Calculated properties

Nb2AuSe4 (#156) was studied in r²SCAN+rVV10, where its DOS at the Fermi level equals 0.48 per eV per atom. Within DFT (r2SCAN), Ir3Zn7 (C2/m) is found to have a DOS at the Fermi level of 0.26 per eV per atom. Within DFT (r2SCAN), Zn2Pd4Sr3 (#12) is found to have a DOS at the Fermi level of 0.33 per eV per atom. ScMg3 (Fm-3m) was studied in DFT (r2SCAN), where its DOS at the Fermi level equals 0.52 per eV per atom. BiRuLa3 (#6) was studied in r²SCAN+rVV10, where its DOS at the Fermi level equals 0.69 per eV per atom. Within DFT (r2SCAN), AlGa2Mg (#123) is found to have a DOS at the Fermi level of 0.34 per eV per atom. Within DFT (r2SCAN), Sr2RhPtZn (Imm2) is found to have a DOS at the Fermi level of 0.35 per eV per atom. Within DFT (r2SCAN), CaCo2BP (I4mm) is found to have a DOS at the Fermi level of 0.31 per eV per atom. Within DFT (r2SCAN), Zn2IrCa3 (#62) is found to have a DOS at the Fermi level of 0.56 per eV per atom. Within DFT (r2SCAN), Ag3Mg5Ba2 (#72) is found to have a DOS at the Fermi level of 0.65 per eV per atom. Sc6Fe2Ga (Immm) was studied in DFT (r2SCAN), where its DOS at the Fermi level equals 0.78 per eV per atom. Mo3Er2Si4 (#14) was studied in DFT (r2SCAN), where its DOS at the Fermi level equals 0.31 per eV per atom.